DFT results

Compound  Symmetry  Theory  Intraband plasma frequency [eV]  rms Fermi velocity ⟨v_F²⟩^(1/2) [×10⁵ m/s]  ρ0 × λ [×10⁻¹⁶ Ω m²]  Transport spin polarization [%]
Ba-Sr-Ir-Pd compound Ba₂Sr₆IrPd  Fm3̄m, no. 225  r2SCAN meta-GGA  2.44  4.00  35.3  -26